DFT results

Within HSE06, a sheet of Mo2SeTe3 (+1% uniaxial strain in its plane, at right angles to a shortest lattice vector, other dimensions held) is found to have a calculated minimum direct band gap of 1.727 eV.